Computed values

CdAlGaSe3Te (P1, triclinic), +3% (100) biaxial strain, out-of-plane dimension fixed
functional: r2SCAN
remark: without LO-TO splitting
maximum zone-center phonon frequency (no LO-TO splitting): 338 1/cm

Mg2AuIn (P4/mmm, tetragonal)
functional: LDA
enthalpy of formation: -0.37 eV per atom

LaZr3N4 (Cmmm, orthorhombic)
functional: r2SCAN
volumetric mass density: 7.260 g/cc
average nearest-neighbor distance ⟨dNN⟩: 2.310 Å
lattice parameter a: 6.789 Å
b-axis lattice constant: 9.512 Å
unit-cell edge length c: 3.319 Å
average of the 6 shortest interatomic distances from the La site: 2.512 Å

Ti6HfNb2In3 (Cmmm, orthorhombic), (001) plane strained biaxially by -1.2%
functional: LDA
near-Fermi-level density of states (DOS, window half-width ≈ 0.4 eV): 1.196 states/eV per atom

BaCaS2 (R-3m, rhombohedral)
functional: MACE-MPA-0 (machine-learned potential)
enthalpy of formation: -2.07 eV per atom

Co3ZnC (Pm-3m, cubic)
functional: r2SCAN
net spin moment: 0.91 μ_B/atom

BeCd2Zn2Te5 (Imm2, orthorhombic)
functional: PBEsol
incompressibility: 48 GPa

Ti2MoCu (Fm-3m, cubic)
functional: r2SCAN
volumetric mass density: 7.126 g/cc
average nearest-neighbor distance ⟨dNN⟩: 2.683 Å
lattice parameter a: 6.196 Å
average of the 8 shortest interatomic distances from the Cu site: 2.683 Å

NaCuHgSnSe4 (I-4, tetragonal), +2.4% (110) biaxial strain, out-of-plane dimension fixed
functional: HSE06
theoretical smallest valence-to-conduction band gap at the same k-point: 0.837 eV
elastic strain energy: 8.146 meV per atom
mean in-plane stress (negative in compression): 2.118 GPa

Ta6NiPt (Pm-3, cubic)
functional: EAM (force field)
G_VRH: 42.60 GPa
E_VRH: 117.0 GPa
highest Γ-point phonon frequency of the simulation cell: 225.7 1/cm
mixing enthalpy with respect to Pm-3n Ta3Pt and Pm-3n Ta3Ni: 5.698 meV per atom
ν (Hill average): 0.374
speed of sound (longitudinal, polycrystalline): 3.635 km s⁻¹

LaIr2Al2 (I4/mmm, tetragonal)
functional: PBEsol
enthalpy of formation: -0.77 eV per atom

WTiZr2S8 (C2/m, monoclinic)
functional: HSEsol
near-Fermi-level density of states (DOS, window half-width ≈ 0.4 eV): 0.294 states/eV per atom

InSnGaF6 (P3, trigonal)
functional: TASK
theoretical smallest valence-to-conduction band gap at the same k-point: 4.719 eV

AgCu2PS4 (Pmn21, orthorhombic), uniaxial strain ε = +1.6% along [010]
functional: PET-MAD-S 1.6+D3(BJ) (machine-learned potential)
mean atomic volume: 18.3 A^3/atom

MoNiRu (P-6m2, hexagonal)
functional: PBEsol
volumetric mass density: 10.72 g/cc
average nearest-neighbor distance ⟨dNN⟩: 2.481 Å
lattice parameter a: 4.168 Å
unit-cell edge length c: 2.632 Å
average of the 11 shortest interatomic distances from the Ru site: 2.631 Å

SrCaSn2O6 (Imm2), on the lattice of SrPbSn2O6
functional: HSE06
theoretical energy gap: 3.34 eV